DFT results

With r2SCAN+U+rVV10, we obtain for Cu5MoCl12 [C2/m] a D(EF) of 0.32 per eV per atom.

With DFT-r2SCAN, we obtain for Ta2MnRh9 [P4/mmm] a D(EF) of 0.71 per eV per atom.

Calculations on Pd4Cu5 [I4/mmm] with DFT-r2SCAN yield a D(EF) of 0.48 per eV per atom.

Calculations on MgFe6Ga6 [Immm] with DFT-r2SCAN yield a D(EF) of 0.39 per eV per atom.

With DFT-r2SCAN, we obtain for Au6In [R-3] a D(EF) of 0.31 per eV per atom.

With DFT-r2SCAN, we obtain for Mg5Rh2AgIn2 [P4/mbm] a D(EF) of 0.32 per eV per atom.

With r2SCAN+rVV10, we obtain for K8BaTe6 [I-42m] a D(EF) of 0.30 per eV per atom.

Calculations on HfVCAs [P6_3mc] with DFT-r2SCAN yield a D(EF) of 0.18 per eV per atom.

With DFT-r2SCAN, we obtain for Pd12Ga3Sb [P4/mmm] a D(EF) of 0.69 per eV per atom.

Calculations on ScMn4Pd15 [P4/mmm] with DFT-r2SCAN yield a D(EF) of 0.74 per eV per atom.

With DFT-r2SCAN, we obtain for Ba3Mg4Zn4 [Immm] a D(EF) of 0.72 per eV per atom.

Calculations on CaRu2GeN [Cmcm] with DFT-r2SCAN yield a D(EF) of 0.51 per eV per atom.